[HSE06] ZnMoPt6 (P4/mmm): density of states within about 0.2 eV of the Fermi level = 0.457 states/eV per atom